Simulation summary

Crystal; Space group; System; Method; Remark; Work function Φ [eV]; observed
Ni; Fm-3m; (335) surface, unreconstructed, vicinal to (111); r2SCAN+rVV10 on rescaled PBEsol geometries; not checked against measurements; 4.74; Ni (Fm-3m): work function 4.96 eV (average value)